Computed values

Task: estimate the r²SCAN+rVV10 result for Sn₂TiS₅Se (space group Cm) (remark: doubtful).
Answer: effective mass of electrons 1.01 mₑ

Q: What does PBEsol give for Mg₂Zr₃O₈ (space group C2/m) (remark: doubtful)?
A: The effective mass of electrons is 1.27 mₑ.

Q: What does WC give for Na₂H₂SSe (space group Pm)?
A: The effective mass of electrons is 0.30 mₑ.

Task: estimate the r²SCAN+SOC result for BeZn₂CdTe₄ (space group P-42m).
Answer: effective mass of electrons 0.16 mₑ